Computed values

zinc-blende gallium(III) antimonide (space group F-43m) was studied in PBEsol, where its volume equals 28.6 Å³ per atom.